{"formula": "gaseous Sn(vinyl)⁺", "case": "singlet, cation of: vinyltin", "xc": "ωB97X-D3(BJ)", "Sn partial atomic charge (Hirshfeld) [e]": 0.93, "sum of Hirshfeld atomic charges over the vinyl group [e]": 0.07}
{"formula": "gaseous Sn(O2CH)2", "case": "name: bis(formato)tin", "xc": "ωB97X-D3(BJ)", "Sn partial atomic charge (Hirshfeld) [e]": 0.55, "Hirshfeld charge on each formato ligand [e]": -0.28}
{"formula": "gaseous SnH3(SH)⁻", "case": "doublet, anion of: trihydrido(sulfanyl)tin", "xc": "ωB97X-D3(BJ)", "Sn partial atomic charge (Hirshfeld) [e]": -0.05, "minimum Hirshfeld atomic charge among terminal H atoms on the central Sn [e]": -0.18, "max q_Hirshfeld(terminal H on central Sn) [e]": -0.15, "net Hirshfeld charge on the hydrosulfide ligand [e]": -0.46, "Hirshfeld spin density on Sn": 0.53, "minimum Hirshfeld spin population on a terminal H atom bonded to the central Sn": 0.02}
{"formula": "gaseous SnCl2(NEtMe)⁺", "case": "singlet, cation of: dichloro(ethylmethylamido)tin", "xc": "ωB97X-D3(BJ)", "remark": "the ion is at best metastable", "Sn partial atomic charge (Hirshfeld) [e]": 0.81, "lowest Cl Hirshfeld atomic charge [e]": -0.03, "most positive Hirshfeld charge on a single Cl atom [e]": -0.01, "net charge on the NEtMe moiety from Hirshfeld population analysis [e]": 0.23}